Computed values

1. Al2Se3 in R3, +2.25% biaxial strain parallel to (0001), zero out-of-plane strain: SevenNet-0 (machine-learned potential) total energy per atom referenced to zero strain 5.262 meV per atom, mean in-plane stress σ∥ (positive = tensile) 1.377 GPa
2. Föppl-structure LiO, uniaxially strained by +1.6% along [11-20]: PBE total energy per atom referenced to zero strain 0.727 meV per atom, σ (uniaxial, tension positive) 2.188 GPa
3. BiRuO3 in R3c, under biaxial strain of +3% in the (0001) plane: MACE-MPA-0 (machine-learned potential) total energy per atom referenced to zero strain 15.13 meV per atom, mean in-plane stress σ∥ (positive = tensile) 6.383 GPa
4. ordered Ga0.75Al0.25As in P3m1, under uniaxial strain of +1.5% in the [0001] direction, other dimensions fixed: MACE-MPA-0+D3(BJ) (machine-learned potential) total energy per atom referenced to zero strain 2.536 meV per atom, σ (uniaxial, tension positive) 2.313 GPa
5. In4TeSe2S in R3m, under biaxial strain of -2.25% in the (0001) plane: MACE-MPA-0+D3(BJ) (machine-learned potential) total energy per atom referenced to zero strain 7.191 meV per atom, mean in-plane stress σ∥ (positive = tensile) -1.771 GPa
6. CaCdAsI in Pmm2, under uniaxial strain of +3% in the [001] direction, other dimensions fixed: PBE+D4 total energy per atom referenced to zero strain 2.727 meV per atom, σ (uniaxial, tension positive) 0.751 GPa
7. WC-type NbN, uniaxially strained by +1% along [0001]: PET-MAD-S 1.6 (machine-learned potential) total energy per atom referenced to zero strain 1.984 meV per atom, σ (uniaxial, tension positive) 5.849 GPa
8. alpha-GeSe in Pnma, uniaxially strained by -4.5% along [001]: rev-vdW-DF2 (remark: doubtful) total energy per atom referenced to zero strain 2.980 meV per atom
9. AlN, uniaxially strained by +1% along [11-20]: LDA total energy per atom referenced to zero strain 1.025 meV per atom, σ (uniaxial, tension positive) 3.154 GPa
10. YNbO4 in P2/c, under biaxial strain of -1% in the (010) plane: RPBE total energy per atom referenced to zero strain 2.348 meV per atom, mean in-plane stress σ∥ (positive = tensile) -3.019 GPa
11. Na2ZnSiO4 in Pc, under biaxial strain of +2.4% in the (001) plane: PBE total energy per atom referenced to zero strain 3.825 meV per atom, mean in-plane stress σ∥ (positive = tensile) 2.135 GPa
12. WMo3Se2Te6 in P3m1, +2.4% biaxial strain in the (0001) plane, other dimensions held: r²SCAN+rVV10 total energy per atom referenced to zero strain 14.77 meV per atom, mean in-plane stress σ∥ (positive = tensile) 3.860 GPa
13. SiO2 in C2/c, uniaxially strained by -3% along [010]: non-SCC DFTB (tight binding) total energy per atom referenced to zero strain 1.571 meV per atom, σ (uniaxial, tension positive) -1.212 GPa
14. HgZnSeTe in R3m, uniaxially strained by +1% along [11-20]: PET-OMAD-S+D3(BJ) (machine-learned potential) total energy per atom referenced to zero strain 0.381 meV per atom, σ (uniaxial, tension positive) 0.460 GPa
15. Al3P2As in P3m1, uniaxially strained by -0.5% along [0001]: PBE total energy per atom referenced to zero strain 0.236 meV per atom, σ (uniaxial, tension positive) -0.715 GPa
16. tetragonal perovskite PbTiO3, under biaxial strain of +1.5% in the (100) plane: PBEsol+U total energy per atom referenced to zero strain 3.441 meV per atom, mean in-plane stress σ∥ (positive = tensile) 3.034 GPa